Ta2NbP3 (10-10) (R32), thickness t = 9.9 Å / DFT-PBEsol / work function: 4.17 eV
MgRu2Sn2 (P4/mbm), (100) surface, 7.4 Å film / r²SCAN+SOC / work function: 4.46 eV
AuCu4 (1 1 0) (I4/m), thickness t = 4.1 Å / r²SCAN+SOC / work function: 4.29 eV
SrMgAu2Ga2 (10-10) (P-3m1), thickness t = 3.9 Å / DFT-r2SCAN / work function: 3.78 eV